ordered Cd0.2Hg0.4Zn0.4Se (R3m), under biaxial strain of +3.6% in the (0001) plane, other dimensions fixed / PET-OMAD-S (machine-learned potential) / lowest optical phonon frequency at Γ (imaginary shown as negative) 20.56 cm-1
LaY2LuO6 (P3m1) / HSE06 / calculated electronic band gap 5.6 eV